First-principles data

Compound	Space group	Case	Theory	Remark	⁶⁷Zn isotropic hyperfine interaction A_iso [MHz]	Zn-67 anisotropic HFCC A_dip (A∥ = A_iso + 2A_dip) [MHz]
wurtzite ZnO	P63mc	Cu on Zn's site next to a vacancy of O, charge +2, spin 1/2, about Cs symmetry, nucleus: Zn with 4 O at 1.95 to 1.97 Å, 3.33 Å from the atom with the most spin, mean of 2 alike	PBEsol on HSE06 geometries	the isotropic part lacks core polarization	-1.81	0.48